Within PBE0-D3(BJ), the gas-phase reaction Ga(tBu)3 + NH3 → Ga(tBu)2(NH2) + isobutane (remark: not checked against measurements; the barrier from the reactants' complex may be much higher) is found to have an enthalpy of activation at 298 K (one step, relative to separated reactants) of 53.3 kJ mol⁻¹ and an entropy of activation at 298 K and 1 bar (elementary step, from separated reactants) of -154 J/(mol K). Within PBEsol + dilute-defect thermodynamics with r²SCAN vibrations, Va_Si in palladium monosilicide (PdSi) in #62 (remark: the same calculation in r2SCAN missed its lab check on diffusion in compounds) is found to have a log10 of the equilibrium defect concentration per lattice site at 400 °C in the stoichiometric crystal of -7.5, a log₁₀ of the thermal-equilibrium defect concentration per lattice site at 400 °C for an 0.2 at.% Pd excess of -3.2 and a log₁₀ of the thermal-equilibrium defect concentration per lattice site at 400 °C for an 0.2 at.% Si excess of -11.7. CH2CNC on CN-precovered Ru(0001) (3.9 CN/nm²) (slab area 1.02 × 10⁻¹⁴ cm² per cell) was studied in optB88-vdW//rev-vdW-DF2 (remark: the same calculation in rev-vdW-DF2 missed its lab check on clean surfaces; the layer rearranges into a higher form than its reference, and a lower one may exist), where its ΔEf (vs. CH4(g), NH3(g), H2(g)) equals 4.33 eV and its adsorption energy relative to that on the clean surface (positive = destabilized) equals 0.50 eV. solid C8H20GeN2O2 (SMILES CN(C)CC[O][Ge][O]CCN(C)C) (crystallizing as discrete molecules in P212121, with Z = 8 for the primitive cell) was studied in rev-vdW-DF2, where its volumetric mass density equals 1.437 g/cm3, its shortest unit-cell edge equals 10.198 Å, its middle lattice constant equals 11.213 Å and its largest of the lattice parameters a, b and c equals 20.117 Å.